{"compound": "orthorhombic nickel monosilicide (011) on top of hexagonal nickel antimonide (10-10)", "method": "r²SCAN+rVV10", "interface separation energy [J/m²]": 2.36, "d_min (film–substrate) [Å]": 2.30, "contact potential difference Φ(film) − Φ(substrate) [eV]": 0.03}